1. GaAl3As4 in P3m1, neutral Ga-on-As antisite (site 7 of 8), 64-atom cell, from the pure elements: r²SCAN+D4 (remark: doubtful: it includes the strain energy of another functional's geometry) formation energy 3.1 eV
2. InAl5(110) in P4/mmm, No. 123, 4.2 Å thick layer: r²SCAN surface energy 0.9 J/m²
3. SrCa5Ag6 in P2/m, No. 10: BEEF-vdW density of states within about 0.4 eV of the Fermi level 0.693 states/eV per atom
4. Y3In4 in R-3, No. 148, neutral Y vacancy, 28-atom host supercell, Y-rich regime: r²SCAN+SOC (remark: doubtful: it includes the strain energy of another functional's geometry) formation energy 1.4 eV